| formula | symmetry | system | theory | computed VBM–CBM gap [eV] |
|---|---|---|---|---|
| TlAlO$_2$ | Fd$\bar{3}$m | in the KAlO$_2$ lattice | GLLB-SC | 4.68 |
| HfTiS2Se2 | - | sheet, +2% biaxial strain in its plane | MS2 | 0.25 |
| PdPt$_3$Se$_3$Te | Pm | - | hybrid DFT (HSE06) | 0.34 |
| lithium hexafluoroarsenate | R$\bar{3}$ | -0.8% (0001) biaxial strain | DFT (r2SCAN) | 6.55 |